Q: What does r²SCAN give for (N2)_i in a-InGaZnO4 (at a void-edge site hosting molecular N2 at q = 0, neither N coordinated to a metal, EF = EC, N2 gas reference) (remark: a learned potential made the glass; not checked against measurements; without dispersion; one site in one model)?
A: The defect formation energy, q = 0 is 1.02 eV.

Q: What does r²SCAN + dilute-defect thermodynamics give for a missing aluminum atom (Va(Al)) in Al3V in I4/mmm (Al 2b site, D0_22 structure) (remark: not checked against measurements; its electronic state is unsure)?
A: The low-temperature effective formation energy at exact stoichiometry is 1.93 eV.